Computed values

When tetragonal FeAu₁₂In₃ (P4/mmm, tetragonal) is calculated with MACE-MPA-0 (machine-learned potential), the volume is 18.4 Å³ per atom. When hexagonal FeGa₂Al₆ (P6̄2m, hexagonal) (120° spiral magnetic order) is calculated with DFT (PBEsol), the volume is 15.4 Å³ per atom.